DFT results

1. TiGeO$_{4}$ (#12), ordered, space group C2/m, 75% unlike pairs: HSE06 calculated E$_{gap}$ 4.57 eV
2. cubic double perovskite Sr$_{2}$CrNbO$_{6}$, FM: r2SCAN net spin moment 0.30 μB/atom
3. Au2CuSn (R3m): SevenNet-0 (machine-learned potential) bulk modulus 89 GPa
4. AgNi2IO6 (R3), +2% biaxial strain in the (0001) plane, other dimensions held: PBEsol (remark: not the ground state) maximum local spin moment 1.542 Bohr magnetons, E(ε) − E(0) 9.610 meV per atom, average in-plane stress (tensile positive) 6.366 GPa